evGW0 from r²SCAN gives bismuth telluride (R-3m) a least direct gap by evGW0 of 1.45 eV. Measurements on it find a smallest direct gap of 0.18 eV.
r²SCAN+rVV10, against HSE06's band edges gives P(S) in CdZnBe3S5 (P2_1) a defect's acceptor level, above the valence-band top of 1.47 eV, a defect's deepest level, from the nearer band edge of 1.47 eV, a peak energy of the acceptor's emission of 2.58 eV and a defect's classical barrier to capture of 4.49 eV.
HSE06 predicts that Bi12AuTa3O28 (P1) has a formation energy of -1.5 eV per atom.
PBEsol, at the ground state's structure gives Ca3GeSi2O9 (P-1) an estimated depth of Ce³⁺'s 5d level below the conduction band of -0.05 eV.
r²SCAN+rVV10 gives Nb3Mo3Te8 (R3) a formation energy of -0.4 eV per atom.
r²SCAN+U predicts that LiZn5Ni24O30 (C2/m) has a formation energy of -1.3 eV per atom.
r2SCAN gives Na6Ba3Zr26N39 (R3) a volume of 15 Å³ per atom.
r2SCAN predicts that the (01-15) surface of Mn2CoAs3 (R-3m) has a surface energy of 0.8 J/m².